DFT results

Task: estimate the B3LYP-D4/C-PCM with 12 explicit outer waters result for aqueous [Co(C2H8N2)(H2O)4]²⁺ (octahedral, quartet, ligand bound by 2 amine N; ligand, in any protonation state: ethylenediamine).
Answer: average Co–N(amine) bond length 2.149 Å, mean Co–O(aqua) distance 2.168 Å, number of hydrogen bonds donated to outer-sphere water molecules 8 and number of H-bonds accepted by the solute from the outer waters 3

Q: What does B3LYP-D4/C-PCM with 12 explicit outer waters give for aqueous [Co(C2H8N2)(OH)(H2O)3]⁺ (octahedral, quartet, ligand bound by 2 amine N; ligand, in any protonation state: ethylenediamine)?
A: The average Co–N(amine) bond length is 2.162 Å, the Co–O(H) bond length (avg.) is 2.031 Å, the mean Co–O(aqua) distance is 2.218 Å, the number of hydrogen bonds donated to outer-sphere water molecules is 7 and the number of H-bonds accepted by the solute from the outer waters is 4.

Task: estimate the B3LYP-D4/C-PCM with 12 explicit outer waters result for [Co(C2H8N2)(H2O)4]³⁺(aq) (octahedral, singlet, ligand bound by 2 amine N; ligand, in any protonation state: ethylenediamine).
Answer: average Co–N(amine) bond length 1.939 Å, mean Co–O(aqua) distance 1.945 Å, number of hydrogen bonds donated to outer-sphere water molecules 9 and number of H-bonds accepted by the solute from the outer waters 2